Simulation summary

crystal  system  functional  remark  initial-state contribution to the Ga 1s binding energy shift from the average over Ga atoms in the defect-free film [eV]  initial-state contribution to the Ga 1s binding energy shift, referenced to the same atom with no defect present [eV]
amorphous Ga-Zn oxide (Ga:Zn = 1:2)  Ga atom (neighbours O at 1.84, 1.88 and 1.91 Å; H at 1.54 Å; nearest metal Zn at 2.79 Å; 1.54 Å from the defect) at an O vacancy holding one H (charge -1; as H on metal; the missing O was bonded to 3 Ga; nearest metals Ga at 1.5 Å, Ga at 1.9 Å, Ga at 2.0 Å, Zn at 2.5 Å and Zn at 3.4 Å)  r²SCAN  not checked against measurements; a learned potential made the glass; it may ionize in a larger cell; metals trap two of the electrons, and in HSE06 such forms are almost never as stable as charge +1; without the cell's charged background, about 0.2 eV higher per unit of positive charge; with the core hole its sign may differ  -0.32  -0.67